Calculated properties

Q: What does r2SCAN + a Boltzmann size-effect model give for WPt2 (Immm) ((111) top surface, current in that plane and perpendicular to [1-10], single crystal with fully diffuse surfaces) (remark: not checked against measurements; its bulk resistivity comes from a calculation that missed its lab check)?
A: The thin-film resistivity at 295 K (5 nm thick) is 59.4 μΩ cm, the thin-film resistivity at 295 K (10 nm thick) is 47.9 μΩ cm and the thin-film resistivity at 295 K (20 nm thick) is 41.7 μΩ cm.